Computed values

AgHgI<sub>4</sub>Li (I-4); r2SCAN+rVV10; bulk modulus 17 GPa
Co<sub>5</sub>Ni<sub>3</sub> (Cmmm); r²SCAN; maximum atomic magnetic moment μ<sub>max</sub> 2.01 μB; magnetization 1.55 T; Fermi-level spin polarization magnitude 69 %; min(E<sub>non</sub>-FM) − E<sub>FM</sub> 121 meV per magnetic atom
La2Sn2O7 (Fd-3m), temperature: 300, mass of: La, mass: 175.0; Boltzmann equation in r2SCAN, with La's mass set to 175; average lattice thermal conductivity at room temperature (BTE, r2SCAN) with the atomic mass of one element changed 7.00 W m-1 K-1; largest principal value of the r2SCAN BTE lattice thermal conductivity tensor at room temperature with the mass of one element artificially altered 7.00 W m-1 K-1; lattice thermal conductivity along the least conductive direction at room temperature (BTE, r2SCAN, one element's atomic mass modified) 7.00 W m-1 K-1; κ<sub>L</sub>,max/κ<sub>L</sub>,min at room temperature (r²SCAN, BTE, mass of one element modified) 1.00; isotopically pure average lattice thermal conductivity at room temperature (r2SCAN, BTE, one element's mass changed) 7.02 W m-1 K-1; mean relative phonon linewidth at room temperature (BTE, r2SCAN, one element's mass changed) 2.00 %
3R-copper gallium oxide; ensemble Monte Carlo (on r2SCAN's valleys corrected by HSE06) (remark: with imaginary phonons left out); electron drift velocity reduction from E<sub>peak</sub> to 2E_peak 48 %; maximum electron drift velocity 1.82 10⁷ cm/s; field required for 90% of maximum electron velocity 170 kV/cm; MC-simulated electron mobility μ<sub>n</sub> along the applied field 340 cm²/(V s); threshold field E<sub>th</sub> for peak electron velocity 220 kV/cm; electron ⟨E⟩ at 300 kV/cm 0.934 eV
Fe<sub>15</sub>GaGe<sub>4</sub> (P4/mmm); r²SCAN; cell volume per atom 12.2 Å³ per atom
Hf<sub>2</sub>N<sub>4</sub>Sc<sub>3</sub> (P-3m1); r²SCAN; second-highest principal plasma energy divided by the highest 1; solar absorptance α<sub>s</sub> (flat surface) 41 %; visible light transmittance of a film 10 nm thick 52 %; plasmonic FOM (−Re ε/Im ε) at 633 nm 0.76; reflectance at 633 nm 64 %; polarization-dependent reflectance difference (633 nm) 0 points
Cr2TcS4 (C2/m); r²SCAN; absorption length at 30.4 nm (TDDFT) 54.3 nm; absorption length at 58.4 nm (TDDFT) 7.9 nm; reflectance at a wavelength of 30.4 nm from time-dependent density functional theory 0.20 %; reflectance at a wavelength of 58.4 nm from time-dependent density functional theory 27.8 %
ilmenite-type magnesium metasilicate; DD-r2SCANH; computed band gap 10.29 eV; vs experiment: MgSiO3 (enstatite, Pbca): band gap = 8.8 eV (300 K, normal-incidence specular reflectance)
Mg<sub>2</sub>O<sub>4</sub>Zr (P4<sub>1</sub>22); HSE; computed minimum vertical gap between the valence and conduction bands 6.31 eV
AuGaSe<sub>2</sub> (I-42d), (211) facet; r2SCAN+rVV10 (remark: perhaps lowered by a distortion); surface energy σ 0.34 J/m2
Ni2Co3O8 (C2/m); r²SCAN; formation energy from the elements -1.16 eV atom⁻¹
Cd<sub>3</sub>Se<sub>4</sub>Zn (I-42m), temperature: 300; r²SCAN; c-axis phonon thermal conductivity κ<sub>ph</sub> at room temperature (Boltzmann transport equation, r²SCAN meta-GGA) 5.23 W m-1 K-1